Hf5Zn (space group P4/mmm) by HSE06 hybrid DFT -> average DOS within approximately ±0.4 eV of the Fermi level 0.782 states/eV per atom
Zn3Zr (space group Pm-3m) by r2SCAN-L (remark: doubtful: it includes the strain energy of another functional's geometry) -> ΔHf -0.26 eV/atom
MgBiSbF12 (space group P1), -1.5% biaxial strain in the (001) plane by rVV10 -> volume per atom 13.4 A^3/atom
AgBC4N3P (space group R3m) by PET-OMAD-S (machine-learned potential) -> highest Γ-point phonon frequency of the simulation cell 2264 1/cm
SeSnTe3Zn3 (space group R3m) by PET-OMAD-S (machine-learned potential) -> ΔHf -0.22 eV/atom
InV2Zn5 (space group C222) by DFT-LDA -> average DOS within approximately ±0.2 eV of the Fermi level 0.885 states/eV per atom, degree of spin polarisation around EF -4.58 %, highest spin magnetic moment among all atomic sites 1.720 μB
ordered InP0.8As0.2 (space group Imm2) by DFT (PBEsol) -> volume per atom 25.9 A^3/atom
Cd5PbTe6 (space group R3) by HSE06 hybrid DFT -> calculated lowest direct bandgap 1.761 eV